Calculated properties

Compound; Symmetry; Case; Functional; Remark; Result
antiferrodistortive TiSrO3; -; Pd substitutional on Ti, charge 0, atom: Sr with 12 O at 2.66 to 2.87 Å and 1 Pd at 3.36 Å, 3.4 Å from the defect; HSE06 ΔSCF on r2SCAN geometries; such values missed their lab check, which had only other elements; core-level Sr 3d binding-energy shift (relative to the perfect crystal) 0.06 eV
HfZrO4; Pc; Sr on Hf's site next to interstitial H, polar orthorhombic phase, Hf and Zr in alternate (001) planes, charge -1, atom: Sr with 8 O at 2.26 to 3.07 Å, part of the defect; r2SCAN ΔSCF; such values missed their lab check, which had only other elements; "core-level Sr 3d binding-energy shift (relative to Sr on Hf's site at charge -2) 0.23 eV; initial-state part of the Sr 3d shift (relative to Sr on Hf's site at charge -2) 0.21 eV; final-state (screening) part of the Sr 3d shift (relative to Sr on Hf's site at charge -2) 0.02 eV"